| Compound | Space group | Functional | Result |
|---|---|---|---|
| potassium hexafluorotantalate (KTaF6) | R-3, #148 | r²SCAN | E_form -3.51 eV per atom |
| K3PbF7 | Cm, #8 | r²SCAN | atomic volume 17.8 Å^3/atom |